{"formula": "TiMo2Se6", "sg": "#156", "case": "-1% biaxial strain parallel to (0001)", "xc": "HSE06+D3(BJ)", "volume [Å³ per atom]": 19.0}
{"formula": "CaZrTiPt2", "sg": "#119", "xc": "PET-OMAD-S (machine-learned potential)", "lowest optical phonon at the zone centre (negative if imaginary) [cm⁻¹]": 96.41}
{"formula": "SrHSI", "sg": "#186", "case": "with the lattice vectors of SrHSBr", "xc": "MN15", "calculated band gap [eV]": 5.92}
{"formula": "Rh2CdIn", "sg": "P4/mmm", "xc": "r2SCAN meta-GGA", "lowest optical phonon at the zone centre (negative if imaginary) [cm⁻¹]": 130.9}